First-principles data

Formula, Symmetry, Theory, Remark, Lowest photon energy with direct absorption coefficient α_dir ≥ 1 μm⁻¹ [eV], Calculated energy difference ΔE (absorption onset minus band gap) [eV], Lowest photon energy with direct absorption coefficient α_dir ≥ 10 μm⁻¹ [eV], Direct optical absorption coefficient α at λ = 589 nm [per μm], "Ideal solar cell efficiency η (thickness L = 0.5 μm, direct absorption) [%]"
CsLaIn2Cl6, R3, r²SCAN+rVV10 shifted to the HSE06 gap, -, 4.40, 0.14, 4.58, 0.00, 0.0
NH4CsCl2, "I4_1/amd, #141", r²SCAN shifted to the HSE06 gap, -, 5.96, 0.13, 6.71, 0.00, 0.0
RbHg2FeF8, "P-1, #2", r²SCAN+U shifted to the HSE06 gap, -, 4.48, 0.58, 5.80, 0.00, 0.0
C13H13NO2, P21, r²SCAN+rVV10 shifted to the HSE06 gap, -, 3.81, 0.10, 4.33, 0.00, 0.2
SrCrF4, "C2/c, #15", r²SCAN+U shifted to the HSE06 gap, -, 4.78, 0.37, 9.14, 0.00, 0.0
Eu6SeO12, "R-3, #148", r²SCAN shifted to the HSE06 gap, -, 3.16, 0.10, 3.20, 0.00, 3.1
K3SiF7, "P4/mbm, #127", r²SCAN shifted to the HSE06 gap, -, 8.50, 0.07, 10.65, 0.00, 0.0
KSrCuF6, "P312, #149", r²SCAN shifted to the HSE06 gap, -, 4.29, 0.02, 4.29, 0.00, 0.0
SrIn2CrF8, "P-1, #2", r²SCAN+U shifted to the HSE06 gap, -, 3.76, 0.62, 4.57, 0.00, 1.1
Na3DyTm2S6, "C2/m, #12", r²SCAN shifted to the HSE06 gap, 4f levels left out, 4.12, 0.87, 4.19, 0.00, 0.0
Fr3Am(PO4)2, "P-3m1, #164", r²SCAN shifted to the HSE06 gap, -, 5.20, 1.66, 5.29, 0.00, 0.0
CH7N5O3, "P-1, #2", r²SCAN+rVV10 shifted to the HSE06 gap, -, 5.39, 0.18, 5.49, 0.00, 0.0